tetragonal In₂AlP₃ in I-4m2, No. 119 | PBE+D3(BJ) | mean electron effective mass: 0.11 m_e
zincblende gallium monophosphide, +0.5% (001) biaxial strain | GGA-PBEsol | mean electron effective mass: 0.33 m_e; vs lab value: GaP (F-43m): electron mass = 0.25 m_e (n-type, cyclotron mass, B along [100], pulsed-field cyclotron resonance)